Calculated properties

| compound | symmetry | system | method | mean NN distance [Å] | film thickness t from the outermost nuclear positions [Å] | smallest interatomic separation [Å] |
|---|---|---|---|---|---|---|
| Pb<sub>2</sub>HgS<sub>3</sub> | C2/m | (001) surface plane, 12.0 Å film | HSE06 hybrid DFT | 2.548 | 10.90 | 2.406 |
| NbVO<sub>5</sub> | P2<sub>1</sub>/m | (010) surface plane, 7.4 Å film | HSE06 hybrid DFT | 1.719 | 5.982 | 1.562 |
| HfAs | Cmcm | (001) surface plane, 4.4 Å film | r2SCAN meta-GGA | 2.755 | 2.527 | 2.755 |
| ordered BeSn<sub>0.5</sub>Ge<sub>0.5</sub>P<sub>2</sub> | I-4 | (100) surface plane, 7.9 Å film | r2SCAN meta-GGA | 2.211 | 7.131 | 2.089 |
| Li<sub>3</sub>SmBi<sub>2</sub> | P-3m1 | (10-10) surface plane, 4.1 Å film | DFT (PBEsol) | 2.866 | 3.294 | 2.746 |
| Y2IrNi | P21/m | (100) surface, 15.6 Å film | DFT (PBEsol) | 2.691 | 13.33 | 2.492 |
| CaMgCu2P2 | P-3m1 | (11-20) surface, 3.9 Å film | r2SCAN meta-GGA | 2.456 | 2.677 | 2.330 |
| CdCN2 | R-3m | (10-10) surface, 4.1 Å film | r2SCAN meta-GGA | 1.472 | 3.601 | 1.188 |